DFT results

formula & space group & system & functional & remark & result \\
\hline
monoclinic zirconium(IV) oxide & - & technetium atom occupying a zirconium lattice site, net spin 3 μB at charge 0 and 2 μB at charge -1 & DFT-HSE06 & - & mass-weighted displacement ΔQ between the charge states (0/-1) 1.26 amu^½ Å; largest displacement of an atom between the charge states (0/-1) 0.13 Å \\
cubic Y2O3 & Ia-3 & Fe on Y's site, on the Y site with 6 O neighbours at a mean 2.28 Å, net spin 4 μB at charge +1 and 5 μB at charge 0 & DD-r2SCAN & the host also self-traps holes; from an extrapolated curve; such barriers missed their lab check, and real ones can be far lower & classical capture barrier from the configuration-coordinate curves (hole capture at charge 0) 0.02 eV \\
Ca-doped Cu Σ5 (310)[001] symmetric tilt grain boundary (fcc) & - & one solute atom per 0.81 nm² & DFT-r2SCAN & not checked against measurements & free-surface segregation energy from a substitutional site in bulk Cu (negative if bound) (solute left where the cleavage finds it) -2.75 eV \\
zinc monoxide (ZnO) & - & lithium–vacancy complex (Li$_{Zn}$–v$_{Zn}$), charge -1, spin 1, about C1 symmetry, nucleus: Zn with 4 O at 1.95 to 1.97 Å, 1.97 Å from the atom with the most spin, the lower in isotropic coupling's size of 2 such & DFT-HSE06 & the isotropic part lacks core polarization & isotropic ⁶⁷Zn hyperfine coupling a -10.2 MHz; axial ⁶⁷Zn hyperfine coupling b (A∥ = a + 2b) 1.05 MHz \\
AlFI$_{2}$* → AlFI* + I* on D0₂₃-ZrAl$_{3}$(110), Al-terminated & - & - & harmonic transition-state theory on optB88-vdW//rev-vdW-DF2 & the same calculation in rev-vdW-DF2 missed its lab check on barriers & log10 of the forward rate constant in s⁻¹ (200 °C) 11.4; log10 of the forward rate constant in s⁻¹ (300 °C) 11.6; log10 of the forward rate constant in s⁻¹ (400 °C) 11.7; log10 of the backward rate constant in s⁻¹ (300 °C, per site at unit coverages) 11.6; log10 of the reaction probability per collision from the gas (300 °C) 0.0 \\
adsorbed N$_{2}$H$_{4}$ on a hydroxylated monoclinic HfO$_{2}$(-111) slab with 2.3 terminal OH, 2.3 bridging OH and 2.3 H$_{2}$O per square nanometre & - & coverage 0.76 per nm², intact & r2SCAN+rVV10 & - & deformation energy of the surface 0.34 eV; deformation energy of the adsorbate 0.02 eV; interaction energy of the deformed adsorbate and surface -1.88 eV; nonlocal dispersion term of the adsorption energy -0.24 eV; zero-point energy change on adsorption 0.11 eV; highest harmonic wavenumber of the adsorbate 3507 cm-1 \\
wurtzite AlN & P63mc & Si on Al's site next to Zr on Al's site, charge +1, spin 1/2, about C1 symmetry, nucleus: Zr with 5 N at 2.03 to 2.73 Å, part of the defect and with the most spin & r2SCAN on HSE06 geometries & hardly checked against measurements for such a metal; the orbital term is left out, and may be large; the isotropic part lacks core polarization; in a test radical the isotropic part was over 25% off the all-electron value & axial ⁹¹Zr hyperfine coupling b (A∥ = a + 2b) 15.4 MHz \\
ceria (CeO2) & Fm-3m & Li on Ce's site & DFT-HSE06 & - & distance from the Li atom to its nearest neighbour, O (charge -3) 2.43 Å; displacement of the Li atom from the lattice site (charge -3) 0.05 Å \\
hafnon (hafnium(IV) silicate) & - & iron atom occupying a silicon lattice site & DFT-HSE06 & a further charge may be stable; this method missed its lab check & lowest stable charge -2 e \\
dissociation of SiH$_{2}$I$_{2}$* into SiH$_{2}$I* and I* on the Si-terminated (112) surface of tetragonal MoSi$_{2}$ precovered with 5.6 I atoms/nm² & - & 1.24 nm² cell & harmonic transition-state theory on RPBE//rev-vdW-DF2 & the barrier may be far too high, as the path may not begin at the reactant's lowest pose; the surface itself rearranges; the layer rearranges into a higher form than its reference, and a lower one may exist; the search may have missed a lower arrangement of the layer & log10 of the reaction probability per collision from the gas (300 °C, if the layer doesn't block it) -28.7 \\
Al1 Sc1 & Pm-3m & self-supporting film (orientation (110), thickness 1.43 nm), 6 atomic layers & PBEsol on rescaled r2SCAN geometries & this method missed its lab check on elements' work functions & work function 3.64 eV \\
reaction HCOOH* → HCO* + OH* on Rh(111) precovered with 2.5 Me-amd per nm² & - & 1.57 nm² cell, Me-amd: N,N'-dimethylacetamidinate & harmonic transition-state theory on RPBE//rev-vdW-DF2 & the barrier may be too high, as the path starts above the reactants' lowest state & log10 of the forward rate constant in s⁻¹ (200 °C) -1.0; log10 of the forward rate constant in s⁻¹ (300 °C) 1.1; log10 of the forward rate constant in s⁻¹ (400 °C) 2.6; log10 of the backward rate constant in s⁻¹ (300 °C, per site at unit coverages) 6.7 \\